Simulation summary

LaNi4Ga6 [P-6m2] by r²SCAN => bulk modulus 125 GPa
Hf2Fe3Co [P6_3/mmc] by r²SCAN => formation energy -0.26 eV per atom
Th2Zn2In [Cmmm] by r²SCAN => density 9.71 g/cm³, energy above competing phases -13 meV/atom, cohesive energy 3.82 eV/atom, states at Fermi level 0.65 per eV per atom
Cs24SrPr7O24 [Cm] by r²SCAN0 (remark: 4f levels left out) => theoretical band gap 1.52 eV
LaSbS3 [P21/c] by DD-RSH-CAM with spin-orbit coupling => theoretical band gap 2.70 eV
Ho2MoC2 [P42/mnm] by r²SCAN => formation energy -0.48 eV per atom
ScHf15Ti16Al16 [P-3m1] by r²SCAN => density 7.47 g/cm³, energy above competing phases 24 meV/atom, cohesive energy 5.17 eV/atom, states at Fermi level 0.84 per eV per atom
Fe5Si3 [P63/mcm] by r²SCAN+rVV10 => largest atomic moment 2.44 μB, magnetisation 0.00 T, size of the spin polarisation at Fermi level 0.00 %, lead of parallel spins over the best other order -10 meV per magnetic atom; vs expt.: ordered moment 1.05 μB (D8_8 (Mn5Si3 type), for Fe, 0 K, 4d site), saturation magnetisation 0.75 T
Bi7TiSb24S48 [Cm] by r²SCAN+rVV10 (remark: the magnetic order is undecided) => largest atomic moment 0.87 μB, magnetisation 0.01 T, lead of parallel spins over the best other order 0.0 meV per magnetic atom
Hf4Bi3Sb (001) [P4mm] by r²SCAN+rVV10 => surface energy 0.28 J/m²
Ti6Si2O [P-62m] by r²SCAN => density 4.67 g/cm³, energy above competing phases 250 meV/atom, cohesive energy 5.38 eV/atom, states at Fermi level 0.65 per eV per atom
Mg2NiScPO3 [P4/nmm] by r²SCAN => formation energy -2.07 eV per atom